With MACE-MPA-0 (machine-learned potential), we obtain for Cd1 Cs2 Ge1 Te4 (I-42m) (remark: without LO-TO splitting) a highest zone-center phonon of 203 cm-1.

Calculations on In1 Pt1 Ti6 (Pm-3) with HSE06 (remark: without LO-TO splitting) yield a highest zone-center phonon of 336 cm-1.

Calculations on Bi2 O6 U1 (P-3m1) (biaxial ε∥ = +0.5%, (0001) plane) with r²SCAN (remark: without LO-TO splitting) yield a highest zone-center phonon of 642 cm-1.

With MACE-MPA-0 (machine-learned potential), we obtain for Co1 Mn1 Si1 (P-62m) (remark: without LO-TO splitting) a highest zone-center phonon of 407 cm-1.

With GFN1-xTB (tight binding), we obtain for a free-standing 2D crystal of Mo1 S3 Se1 W1 (+1% in-plane uniaxial strain perpendicular to the shortest lattice vector) (remark: without LO-TO splitting) a highest zone-center phonon of 417 cm-1.

With PBEsol, we obtain for Ag7 In1 (Fm-3m) (remark: without LO-TO splitting) a highest zone-center phonon of 174 cm-1.

Calculations on Ga3 Mn1 Y2 Zn4 (P-4m2) with PET-OMat-S (machine-learned potential) (remark: without LO-TO splitting) yield a highest zone-center phonon of 251 cm-1.

Calculations on Cd2Pb3SnS6 (P3m1) with PET-OMAD-S (machine-learned potential) (remark: without LO-TO splitting) yield a highest zone-center phonon of 238 cm-1.